{"compound": "Re3Fe3Pt2", "space_group": "Amm2", "method": "PBEsol", "ρ_calc [g/cm3]": 17.57, "mean nearest-neighbour (NN) spacing [Å]": 2.530, "cell parameter a [Å]": 4.226, "b lattice parameter [Å]": 5.401, "c [Å]": 9.244, "mean Fe-site bond distance (CN = 12) [Å]": 2.637}
{"compound": "AgInY2Zn8", "space_group": "Pmmm", "method": "PET-MAD-S 1.6 (machine-learned potential)", "bulk modulus [GPa]": 79}
{"compound": "HfN3VZr", "space_group": "Imm2", "method": "SevenNet-l3i5 (machine-learned potential)", "remark": "without LO-TO splitting", "highest phonon wavenumber at q = 0 (without LO–TO splitting) [cm⁻¹]": 536}
{"compound": "tetragonal tungsten disilicide", "space_group": "I4/mmm", "system": "-3.6% isotropic strain within the (001) plane", "method": "r2SCAN", "theoretical band-gap energy [eV]": 0.00, "experiment": "WSi2 (hexagonal, P6222): band gap 0.4 eV (film, from temperature dependence of resistivity, resistivity versus temperature)"}